Calculated properties

We ran DFT (PBEsol) on a (1 1 0) slab of Al1 Cu1 Pd1 Zn1 [F-43m] (d_slab = 4.2 Å) (remark: doubtful: the k-mesh, or the interpolation on it, may be too coarse) and found that its work function is 4.7 eV.